{"compound": "a-InGaZnO4 at a low density of 5.24 g/cm³", "system": "Zn atom (with a share of the trapped electrons; neighbours O at 1.92, 1.95 and 2.41 Å; nearest metal Ga at 2.57 Å; 1.67 Å from the defect) at an O vacancy (charge 0; the missing O was bonded to 1 In, 2 Ga and 1 Zn; nearest metals Zn at 1.7 Å, Ga at 1.8 Å, Ga at 1.9 Å, In at 2.5 Å and Zn at 3.7 Å)", "method": "HSE06 on r²SCAN geometries", "remark": "such values missed their lab check; a learned potential made the glass", "electric quadrupole interaction constant C_Q(⁶⁷Zn) [MHz]": 38.4, "EFG asymmetry parameter η": 0.22}
{"compound": "amorphous 1:1:4 indium-gallium-zinc oxide", "system": "Zn atom (neighbours O at 1.92, 1.96, 1.97 and 2.08 Å; nearest metal In at 2.89 Å; 2.33 Å from the defect) at interstitial H (charge +1; as a hydroxyl; nearest metals Zn at 2.3 Å, Zn at 2.4 Å, Zn at 2.5 Å, Zn at 2.6 Å and In at 2.7 Å)", "method": "DFT-r2SCAN", "remark": "such values missed their lab check; a learned potential made the glass; the sign means little, as η is near 1", "electric quadrupole interaction constant C_Q(⁶⁷Zn) [MHz]": -18.3, "EFG asymmetry parameter η": 0.90}